r2SCAN+rVV10 gives scandium and vanadium co-doped HfO<sub>2</sub>, antipolar orthorhombic phase (Pbca), at 3.12% and 3.12% of cation sites, respectively (stress-free, one quasi-random Hf30ScVO64 cell) an ECN(Sc) of 6.8, an average bond length l<sub>av</sub> of Sc of 2.164 Å, an ECN(Hf) of 6.8, an average bond length l<sub>av</sub> of Hf of 2.131 Å, an ECN(V) of 5.3 and an average bond length l<sub>av</sub> of V of 1.921 Å.